Simulation summary

Compound, Symmetry, Case, Method, Remark, Result
Ca4 Se5 Y1, I4/m, "phosphorus on the selenium site (next to 4 Ca and 2 Y), 1 in every 15 substituted", hybrid DFT (HSE06), -, density of states N(E) averaged over approximately EF ± 0.4 eV 0.179 states/eV per atom
Nb3In, Pm-3n, -, HSE12, -, density of states N(E) averaged over approximately EF ± 0.4 eV 0.977 states/eV per atom
Mg3 Pt2, C2/m, -, HSE12s+SOC, -, density of states N(E) averaged over approximately EF ± 0.4 eV 0.327 states/eV per atom
Ba4 La1 O12 Ru3, C2/m, "iron on the ruthenium site (site 1 of 2), 1 in every 6 substituted", DFT (r2SCAN), doubtful, density of states N(E) averaged over approximately EF ± 0.4 eV 0.225 states/eV per atom; DOS spin polarization near EF -48.98 %; total spin moment ms of the cell 11.95 μB; max. atomic spin moment ms 1.621 μB
SrPt3Si2, P63/mmc, -, DFT (r2SCAN), doubtful, density of states N(E) averaged over approximately EF ± 0.4 eV 0.399 states/eV per atom
Au3 In2 Pt1, C2/m, -, DFT (r2SCAN), -, density of states N(E) averaged over approximately EF ± 0.4 eV 0.319 states/eV per atom
S3 Se1 Sn1 V1, Ima2, "chlorine on the selenium site, 25% Cl-doped", r2SCAN+rVV10, -, density of states N(E) averaged over approximately EF ± 0.4 eV 0.365 states/eV per atom; DOS spin polarization near EF 77.15 %; total spin moment ms of the cell 5.002 μB; max. atomic spin moment ms 1.492 μB
Al1 Ca4 Cu3, Pmm2, "neutral vacant calcium site (next to 7 Cu), periodic cell with 32 atoms", HISS, -, density of states N(E) averaged over approximately EF ± 0.4 eV 0.496 states/eV per atom
As1 Sc1 Sr1, P4/nmm, "neutral vacant scandium site, periodic cell with 48 atoms", HISS, -, density of states N(E) averaged over approximately EF ± 0.4 eV 0.501 states/eV per atom
L12 AuCu3, Pm-3m, "indium on the copper site, 8.33% In-doped", hybrid DFT (HSE06), -, density of states N(E) averaged over approximately EF ± 0.4 eV 0.253 states/eV per atom
Ga9 Hf2 Mg1, P4/mmm, "neutral vacant hafnium site, periodic cell with 24 atoms", hybrid DFT (HSE06), -, density of states N(E) averaged over approximately EF ± 0.4 eV 0.345 states/eV per atom
Mg15 Si1, P-6m2, "neutral vacant magnesium site (site 2 of 5), periodic cell with 48 atoms", DFT-PBEsol, -, density of states N(E) averaged over approximately EF ± 0.4 eV 0.406 states/eV per atom